Cu(111) (clean surface), reaction SiMe(NMe2)3 → C7H20N3Si* + H* (by C-H scission; SiMe(NMe2)3 = tris(dimethylamino)(methyl)silane), 0.88 nm² supercell by r²SCAN+rVV10 => Bader charge of the reacting C atom at the transition state 0.56 e, Bader charge of the reacting H atom at the transition state -0.28 e
cluster of 2 Ru atoms on the 2×1-reconstructed Si(100) surface with one Cl adsorbed on each dimer atom, putative global minimum, including any reaction with the surface by r²SCAN+rVV10 (remark: this method missed its lab check; may include a change of the surface itself; an atom lies within the surface; it reacts with the surface, and a lower structure may well be missing) => energy per atom relative to the bulk metal 1.59 eV, binding energy per atom against free atoms (positive if bound) 5.08 eV
amorphous In-Zn oxide (In:Zn = 1:1), Zn atom (bonded to 4 O at 1.96 to 2.27 Å), defect-free, quenched sample 3 by LAK on r²SCAN geometries (remark: such values missed their lab check; a learned potential made the glass; the sign means little, as η is near 1) => quadrupole coupling C_Q of ⁶⁷Zn 21.3 MHz
the reaction Ta((CH3)3CNH)N* → TaN* + (CH3)3CNH* on N-terminated ε-TaN(10-11) by harmonic transition-state theory on rev-vdW-DF2 (remark: this method missed its lab check on barriers; an earlier saddle may be higher) => log10 of the forward rate constant in s⁻¹ (200 °C) 3.9, log10 of the forward rate constant in s⁻¹ (300 °C) 5.6, log10 of the forward rate constant in s⁻¹ (400 °C) 6.8, log10 of the backward rate constant in s⁻¹ (300 °C, per site at unit coverages) 5.4
zinc-blende GeSi, Al interstitial, ordered cell, defect charge +1, scattering by free carriers not included by HSE06 (partly with r²SCAN force constants) + T-matrix and Boltzmann transport (remark: the same calculation in r2SCAN missed its lab check on dopants that give free carriers; from a small supercell, whose images affect the defect strongly; the real, disordered material conducts heat much less well) => lattice thermal conductivity at 300 K (1e17 defects/cm³) 133 W/(m K), lattice thermal conductivity at 300 K (1e18 defects/cm³) 131 W/(m K), lattice thermal conductivity at 300 K (1e19 defects/cm³) 118 W/(m K), lattice thermal conductivity at 300 K (1e20 defects/cm³) 73.5 W/(m K), lattice thermal conductivity at 300 K (1e21 defects/cm³) 31.0 W/(m K)
amorphous indium gallium zinc oxide with an atomic ratio of In:Ga:Zn = 2:1:1, In atom (bonded to 6 O; 3.60 Å from the defect) at interstitial H (charge -1; as H on metal; nearest metals Ga at 1.6 Å, Zn at 2.4 Å, In at 2.7 Å, In at 3.3 Å and In at 3.3 Å) by r2SCAN (remark: such values missed their lab check, which had only other elements; a learned potential made the glass; usually not the lowest form at this charge) => quadrupole coupling C_Q of ¹¹⁵In -170 MHz, field-gradient asymmetry η 0.71
orthorhombic Zr3AlN (Cmcm), r²SCAN geometry, a < c < b setting by HSE06 => ballistic conductance per area (across the (111) plane) 0.650 ×10¹⁵ S/m²
Pca2₁ HfO2 with 18.8% Ce on the cation sites, stress-free, one Hf26Ce6O64 SQS, most favourable unconstrained ferroelectric reversal path identified in a cell of 32 f.u. by HSE06 on r²SCAN+rVV10 geometries (remark: the saddle is unconfirmed) => calculated band gap (at the transition state) 3.7 eV
gas-phase DI channel e⁻ + BeCl2 → 2e⁻ + BeCl⁺ + Cl by CCSD(T)//ωB97X-D3(BJ) (remark: not checked against measurements) => thermochemical threshold energy at 0 K 14.25 eV
bcc molybdenum by RPBE + Boltzmann transport with electron-phonon scattering (remark: the same calculation in r2SCAN missed its lab check on Hall coefficients for a constant mean free path) => ordinary weak-field Hall coefficient at 295 K (negative if electron-like) 1.93 ×10⁻¹⁰ m³/C, phonon-limited Hall mobility at 295 K 33 cm²/(V s)
shorted metal-ferroelectric-metal structure of Pca2_1 Hf0.5Zr0.5O2(001) with Mo(110) as top and bottom electrodes, 8 cation planes thick, ordered alloy, bcc Mo strained to fit the film, abrupt single-domain model, polarization counted from cubic fluorite, with 1/2 O removed and 1/2 F added for each outermost cation at its top interface, polarized toward the top interface by PBEsol on r²SCAN+rVV10 geometries (remark: the same calculation in HSE06 missed its lab check) => electron barrier (interface that the polarization points away from) 1.40 eV, electron barrier (interface that the polarization points toward) 1.26 eV, hole barrier (interface that the polarization points away from) 2.64 eV, hole barrier (interface that the polarization points toward) 2.78 eV
polar orthorhombic (Pca21) Hf0.5Zr0.5O2 with S on 3.12% of the anion sites, stress-free, one quasi-random Hf16Zr16O62S2 cell by HSE06 (remark: not checked against measurements) => Hill bulk modulus 205 GPa, Hill shear modulus 106 GPa